Simulation summary

crystal; case; method; remark; result
an isolated pair of neutral Cr and Kr atoms; lowest electronic state found, relative to the separate atoms; scalar-relativistic CCSD(T); "not checked against measurements; less sure, as one determinant describes the pair poorly"; "interaction energy (1.5 Å apart) 17.01 eV; interaction energy (1.6 Å apart) 11.64 eV"
an isolated pair of neutral K and Ni atoms; lowest electronic state found, relative to the separate atoms; scalar-relativistic MP2; not checked against measurements; "interaction energy (0.2 Å apart) 9999.6 eV; interaction energy (0.25 Å apart) 6197.5 eV; interaction energy (0.3 Å apart) 3983.1 eV; interaction energy (0.35 Å apart) 2670.9 eV; interaction energy (0.4 Å apart) 1871.6 eV; interaction energy (0.45 Å apart) 1364.0 eV"
an isolated pair of neutral Ni and Lu atoms; lowest electronic state found, relative to the separate atoms; scalar-relativistic r²SCAN; not checked against measurements; "interaction energy (1.3 Å apart) 24.96 eV; interaction energy (1.4 Å apart) 13.53 eV; interaction energy (1.5 Å apart) 6.570 eV; interaction energy (1.6 Å apart) 2.409 eV; interaction energy (1.8 Å apart) -1.514 eV; interaction energy (2 Å apart) -2.765 eV"
pair of neutral Li and Tc atoms in vacuum; pair energy minus the sum of the isolated-atom energies, lowest state found; scalar-relativistic MP2; not checked against measurements; "interaction energy (0.8 Å apart) 63.49 eV; interaction energy (0.9 Å apart) 39.48 eV; interaction energy (1 Å apart) 24.54 eV; interaction energy (1.1 Å apart) 15.38 eV; interaction energy (1.2 Å apart) 9.887 eV; interaction energy (1.3 Å apart) 6.650 eV"
pair of neutral Cl and Re atoms in vacuum; pair energy minus the sum of the isolated-atom energies, lowest state found; scalar-relativistic ωB97M-V; not checked against measurements; "interaction energy (0.3 Å apart) 7429.9 eV; interaction energy (0.35 Å apart) 4970.8 eV; interaction energy (0.4 Å apart) 3437.8 eV; interaction energy (0.45 Å apart) 2421.2 eV; interaction energy (0.5 Å apart) 1738.2 eV; interaction energy (0.6 Å apart) 958.3 eV"
pair of neutral Cu and La atoms in vacuum; pair energy minus the sum of the isolated-atom energies, lowest state found; scalar-relativistic PBE0; not checked against measurements; "interaction energy (0.7 Å apart) 731.1 eV; interaction energy (0.8 Å apart) 430.9 eV; interaction energy (0.9 Å apart) 254.1 eV; interaction energy (1 Å apart) 152.9 eV; interaction energy (1.1 Å apart) 94.44 eV; interaction energy (1.2 Å apart) 59.48 eV"
an isolated pair of neutral Nb and Cs atoms; lowest electronic state found, relative to the separate atoms; scalar-relativistic r²SCAN; not checked against measurements; "interaction energy (0.8 Å apart) 646.1 eV; interaction energy (0.9 Å apart) 415.9 eV; interaction energy (1 Å apart) 277.0 eV; interaction energy (1.1 Å apart) 187.3 eV; interaction energy (1.2 Å apart) 127.3 eV; interaction energy (1.3 Å apart) 87.49 eV"
pair of neutral Co and Ge atoms in vacuum; pair energy minus the sum of the isolated-atom energies, lowest state found; scalar-relativistic CCSD(T); not checked against measurements; "interaction energy (1.4 Å apart) 12.25 eV; interaction energy (1.5 Å apart) 6.644 eV; interaction energy (1.6 Å apart) 2.910 eV"
pair of neutral Ca and Os atoms in vacuum; pair energy minus the sum of the isolated-atom energies, lowest state found; scalar-relativistic PBE0; "not checked against measurements; lacks spin-orbit coupling, which matters here"; "interaction energy (1 Å apart) 136.0 eV; interaction energy (1.1 Å apart) 83.80 eV; interaction energy (1.2 Å apart) 51.57 eV; interaction energy (1.3 Å apart) 31.21 eV; interaction energy (1.4 Å apart) 18.36 eV; interaction energy (1.5 Å apart) 10.43 eV"
an isolated pair of neutral N and Pb atoms; lowest electronic state found, relative to the separate atoms; scalar-relativistic ωB97M-V; "not checked against measurements; lacks spin-orbit coupling, which matters here"; "interaction energy (0.8 Å apart) 183.4 eV; interaction energy (0.9 Å apart) 113.7 eV; interaction energy (1 Å apart) 70.98 eV; interaction energy (1.1 Å apart) 43.82 eV; interaction energy (1.2 Å apart) 26.29 eV; interaction energy (1.3 Å apart) 14.98 eV"
pair of neutral He and In atoms in vacuum; pair energy minus the sum of the isolated-atom energies, lowest state found; scalar-relativistic Hartree-Fock; not checked against measurements; "interaction energy (2.2 Å apart) 0.465 eV; interaction energy (2.4 Å apart) 0.270 eV; interaction energy (2.6 Å apart) 0.155 eV; interaction energy (2.8 Å apart) 0.088 eV"
an isolated pair of neutral Cs atoms; lowest electronic state found, relative to the separate atoms; scalar-relativistic MP2; not checked against measurements; "interaction energy (2.6 Å apart) 2.933 eV; interaction energy (2.8 Å apart) 1.648 eV; interaction energy (3 Å apart) 0.920 eV; interaction energy (3.25 Å apart) 0.409 eV; interaction energy (3.5 Å apart) 0.286 eV; interaction energy (3.75 Å apart) 0.081 eV"
pair of neutral Cl and Ta atoms in vacuum; pair energy minus the sum of the isolated-atom energies, lowest state found; scalar-relativistic MP2; not checked against measurements; interaction energy (0.9 Å apart) 204.0 eV
pair of neutral Ni and Kr atoms in vacuum; pair energy minus the sum of the isolated-atom energies, lowest state found; scalar-relativistic CCSD(T); "not checked against measurements; less sure, as one determinant describes the pair poorly"; "interaction energy (2 Å apart) 1.231 eV; interaction energy (2.6 Å apart) 0.234 eV; interaction energy (2.8 Å apart) 0.238 eV"
pair of neutral Cs and La atoms in vacuum; pair energy minus the sum of the isolated-atom energies, lowest state found; scalar-relativistic Hartree-Fock; not checked against measurements; "interaction energy (2.4 Å apart) 4.891 eV; interaction energy (2.6 Å apart) 2.790 eV; interaction energy (2.8 Å apart) 1.647 eV; interaction energy (3 Å apart) 0.999 eV; interaction energy (3.25 Å apart) 0.527 eV"
an isolated pair of neutral Tc and Hg atoms; lowest electronic state found, relative to the separate atoms; scalar-relativistic LDA; not checked against measurements; "interaction energy (1.5 Å apart) 31.85 eV; interaction energy (1.6 Å apart) 21.23 eV; interaction energy (1.8 Å apart) 8.645 eV; interaction energy (2 Å apart) 2.940 eV; interaction energy (2.2 Å apart) 0.602 eV; interaction energy (2.4 Å apart) -0.426 eV"
an isolated pair of neutral Lu and Ir atoms; lowest electronic state found, relative to the separate atoms; scalar-relativistic LDA; "not checked against measurements; lacks spin-orbit coupling, which matters here"; "interaction energy (1.1 Å apart) 155.0 eV; interaction energy (1.2 Å apart) 91.43 eV; interaction energy (1.3 Å apart) 52.68 eV; interaction energy (1.4 Å apart) 28.78 eV; interaction energy (1.5 Å apart) 14.00 eV; interaction energy (1.6 Å apart) 4.917 eV"
pair of neutral Sn and I atoms in vacuum; pair energy minus the sum of the isolated-atom energies, lowest state found; scalar-relativistic r²SCAN; not checked against measurements; "interaction energy (1.4 Å apart) 59.05 eV; interaction energy (1.5 Å apart) 39.99 eV; interaction energy (1.6 Å apart) 26.81 eV; interaction energy (1.8 Å apart) 10.98 eV; interaction energy (2 Å apart) 3.072 eV; interaction energy (2.2 Å apart) -0.756 eV"
an isolated pair of neutral Li and Mg atoms; lowest electronic state found, relative to the separate atoms; scalar-relativistic LDA; not checked against measurements; "interaction energy (2 Å apart) 1.033 eV; interaction energy (2.2 Å apart) 0.371 eV; interaction energy (2.4 Å apart) -0.022 eV; interaction energy (2.6 Å apart) -0.234 eV"
an isolated pair of neutral Co and Lu atoms; lowest electronic state found, relative to the separate atoms; scalar-relativistic LDA; not checked against measurements; "interaction energy (0.3 Å apart) 10454.7 eV; interaction energy (0.35 Å apart) 6916.9 eV; interaction energy (0.4 Å apart) 4655.9 eV; interaction energy (0.45 Å apart) 3219.6 eV; interaction energy (0.5 Å apart) 2289.8 eV; interaction energy (0.6 Å apart) 1221.8 eV"
an isolated pair of neutral Cu and Br atoms; lowest electronic state found, relative to the separate atoms; scalar-relativistic PBE0; not checked against measurements; "interaction energy (0.6 Å apart) 897.1 eV; interaction energy (0.7 Å apart) 524.4 eV; interaction energy (0.8 Å apart) 294.9 eV; interaction energy (0.9 Å apart) 169.1 eV; interaction energy (1 Å apart) 100.3 eV; interaction energy (1.1 Å apart) 60.88 eV"
an isolated pair of neutral Pd and Cs atoms; lowest electronic state found, relative to the separate atoms; scalar-relativistic CCSD(T); "not checked against measurements; less sure, as one determinant describes the pair poorly"; "interaction energy (0.7 Å apart) 1142.1 eV; interaction energy (0.8 Å apart) 706.3 eV"
pair of neutral Li and Cr atoms in vacuum; pair energy minus the sum of the isolated-atom energies, lowest state found; scalar-relativistic r²SCAN; not checked against measurements; interaction energy (2.2 Å apart) -0.417 eV
an isolated pair of neutral Si and W atoms; lowest electronic state found, relative to the separate atoms; scalar-relativistic r²SCAN; "not checked against measurements; lacks spin-orbit coupling, which matters here"; "interaction energy (1.5 Å apart) 10.69 eV; interaction energy (1.6 Å apart) 5.628 eV; interaction energy (1.8 Å apart) 0.063 eV; interaction energy (2 Å apart) -2.144 eV; interaction energy (2.2 Å apart) -2.866 eV"